[PBEsol] hexagonal InNi3, Cu replacing Ni (Cu_Ni), 1 in 18 (remark: doubtful): net spin moment of the cell = 1.645 μB
[PET-OMAD-S (machine-learned potential)] PdIrRu in P3m1, trigonal: shear modulus (Hill average) = 128.5 GPa, Young's modulus (Hill average) = 334.4 GPa, elastic constant C11 = 521.5 GPa, elastic constant C12 = 192.4 GPa, elastic constant C13 = 154.7 GPa, elastic constant C33 = 477.8 GPa
[HSE06] YNp3Sb4 in Pm-3m: density of states within about 0.4 eV of the Fermi level = 0.116 states/eV per atom, spin polarisation near the Fermi level = 46.28 %, largest spin moment on one atom = 3.833 μB, energy of mixing from NpSb and YSb in the Fm-3m structure = -254.5 meV/atom
[r2SCAN] Sr2TiTaO6 in Fm-3m: density of states within about 0.4 eV of the Fermi level = 0.224 states/eV per atom